Simulation summary

vanadium on Hf's site beside a vacancy of S in free-standing monolayer 1T-HfS2; HSE06 hybrid DFT (remark: a hybrid suits the metal reservoir poorly; not checked against measurements); formation energy when neutral (from bcc V, hcp Hf and α-S): 4.02 eV
Mo-site Rh in free-standing 2H-MoSe$_2$ single layer; r2SCAN+rVV10 (remark: a lower bound, as the guest's own compounds aren't counted; not checked against measurements); E$_{form}$ of the neutral defect, Mo-rich, Rh reference: fcc bulk: 3.03 eV; E$_{form}$ of the neutral defect, Se-rich, Rh reference: fcc bulk: 0.98 eV
Cl_S in the top S plane paired with the nearest-site Cl_S in the bottom plane of free-standing ML 2H-MoS$_2$; rev-vdW-DF2 (remark: a lower bound, as the guest's own compounds aren't counted; not checked against measurements); defect formation energy in the neutral charge state, Mo-rich limit, Cl$_2$ gas as the Cl reservoir: -0.60 eV; defect formation energy in the neutral charge state, S-rich limit, Cl$_2$ gas as the Cl reservoir: 2.07 eV
O_ad on free-standing ML 2H-WSe$_2$; HSE06 hybrid DFT (remark: the same atoms are lower as another defect; not checked against measurements); neutral defect formation energy referenced to O$_2$ gas: 0.67 eV